Calculated properties

CdTe (F-43m), Na on Cd's site at the Te core of the Frank partial of interstitial type, Burgers vector 1/3⟨111⟩, line along ⟨110⟩, fault plane (111), lowest core structure found, one defect per 18.5 Å of line | r²SCAN | shortest interatomic distance to Na at the core in charge state -1 3.06 angstrom | q_Löwdin(Na) at the dislocation core, defect charge q = -1 0.62 e | distance from the dislocation core center to the most stable site, q = -1 4.3 angstrom | excess Voronoi volume, in the undecorated dislocation core, of the lowest-energy site for defect charge -1 8.6 %
SiC (P6₃mc, No. 186), interstitial Na at the Si core of the Frank partial of vacancy type, 4H polytype, b = 1/4[0001], line direction ⟨11-20⟩, fault plane (0001), lowest-energy core found, one defect every 12.3 Å along the line | r²SCAN | nearest-neighbour distance of Na in the bulk, charge state +1 2.09 angstrom | Lowdin charge of Na, bulk defect in charge state +1 0.82 e